Formula	System	Functional	Remark	⁶⁷Zn NQCC (C_Q) [MHz]	Asymmetry parameter of the nuclear quadrupole interaction
a-InZnO (In:Zn = 1:1)	Zn atom (bonded to 4 O; 3.62 Å from the defect) at interstitial H (charge -1; as H on metal; nearest metals In at 1.8 Å, In at 2.0 Å, In at 2.9 Å, In at 2.9 Å and In at 3.0 Å)	r2SCAN	such values missed their lab check; a learned potential made the glass; usually not the lowest form at this charge	21.8	0.56